compound & case & theory & remark & sum of the two in-plane components of the infrared intensity per cell [km/mol] \\
\hline
SiO2(101) (α-cristobalite, 4.9 single silanols/nm²) & band of the bend of OH bonded to Si (mixed with the Si-O stretch of OH bonded to Si; motion of the slab's own bonds; 2 modes per cell) at the reacting site before the step O-H* + SiMe2(NMe2)2 → O-SiMe2(NMe2)* + HNMe2, 1.6 nm² surface cell & DFT-PBEsol & not checked against measurements; rough, from few k-points & 230 \\